| Formula | Space group | Case | Theory | Volume per atom [Å³ per atom] |
|---|---|---|---|---|
| orthorhombic Fe$_4$La$_2$AsPN$_2$ | #38 | ferromagnetic | PBEsol | 14 |
| tetragonal WRhPtPd intermetallic | #99 | - | r²SCAN | 15 |
| tetragonal CdPb$_4$S$_4$Te | #87 | ε_[100] = +1%, uniaxial | HSE06 | 27 |
| Cd2Hg4Se3S3 | P1 | -1% biaxial strain in the (010) plane | Stillinger-Weber (force field) | 26 |
| orthorhombic IrCu$_3$Al$_4$ intermetallic | #65 | - | MACE-MPA-0 (machine-learned potential) | 13 |
| triclinic CuAs$_2$O$_6$ | #2 | ε_[010] = -2.4%, uniaxial | r2SCAN+D3(BJ) | 13 |
| Au7Ag2In2 | C2/m | -0.5% uniaxial strain along [001] | r²SCAN | 19 |
| monoclinic Fe$_3$CoPt$_2$ intermetallic | #10 | (010) plane strained biaxially by -1.2% | PBEsol | 12 |